Simulation summary

Task: estimate the r2SCAN result for Zn₄Sr [Cmcm].
Answer: bare Drude plasma energy 5.18 eV, minimum unscreened plasma energy over polarizations 4.77 eV, position of the lowest plasmon resonance 10.83 eV, LSPR quality factor −ε′/ε″ (λ = 633 nm) 0.88, opaque-surface solar absorptance α_sol 27 % and fraction of daylight transmitted by a 10-nm-thick film 26 %

Task: estimate the r2SCAN result for Ga₂NiTi₃C [Fd3̄m].
Answer: bare Drude plasma energy 1.75 eV, position of the lowest plasmon resonance 17.54 eV, opaque-surface solar absorptance α_sol 47 %, fraction of daylight transmitted by a 10-nm-thick film 28 % and average imaginary part of the interband relative permittivity (800–2500 nm) 37